1. C$_{14}$H$_{12}$N$_{2}$O$_{4}$ (space group P$\bar{1}$): DFT (LDA) (remark: doubtful: it includes the strain energy of another functional's geometry) formation energy -0.4 eV/atom